At the DD-PBE0 on HSE06 geometries level, the Ir_Al defect in AlN (charge 0, spin 1, about C3v symmetry, nucleus: N with 3 Al at 1.85 to 1.88 Å and 1 Ir at 2.07 Å, 2.07 Å from the atom with the most spin, mean of 3 alike) shows a ¹⁴N isotropic hyperfine coupling constant of 6.28 MHz, an axial part b of the ¹⁴N hyperfine interaction (A∥ = a_iso + 2b) of -2.24 MHz, a ¹⁴N quadrupole coupling constant e²qQ/h of 1.90 MHz and a spin-up minus spin-down electron count in the atom's Voronoi cell of 0.172 electrons.